First-principles data

Calculations on rhombohedral Cd2 Sn5 Te8 (R-3m) with r2SCAN yield a formation energy of -0.28 eV per atom.
Calculations on HfNbB4 (Cmcm) with r2SCAN yield a formation energy of -0.92 eV per atom.
With r²SCAN+rVV10, we obtain for tetragonal Al2 Cl12 Ga2 Hg1 S16 Zn15 (P-4) a formation energy of -1.13 eV per atom.
Calculations on monoclinic He1 Hf3 N6 Sc2 (C2/m) with r2SCAN yield a formation energy of -1.72 eV per atom.
Calculations on Hf2Bi (C2/m) with r2SCAN yield a formation energy of -0.21 eV per atom.
With r2SCAN, we obtain for monoclinic B4 Cd1 Ni5 (C2/m) a formation energy of -0.21 eV per atom.
With r²SCAN+rVV10, we obtain for tetragonal In1 La5 Se4 (I4/m) a formation energy of -1.93 eV per atom.
With r²SCAN+D4, we obtain for TaTe2 (P21/m) a formation energy of -0.40 eV per atom.
With r2SCAN, we obtain for tetragonal Ge9 Sn1 (I-4) a formation energy of 0.01 eV per atom.
With r²SCAN+rVV10, we obtain for triclinic Br2 Cl4 Cs1 K1 Pb1 Sn1 (P-1) a formation energy of -1.61 eV per atom.
With r2SCAN, we obtain for tetragonal Cu4 Si2 Zr1 (P42/mnm) a formation energy of -0.39 eV per atom.
With r2SCAN, we obtain for cubic La3 Nd1 O6 (Ia-3) a formation energy of -3.66 eV per atom.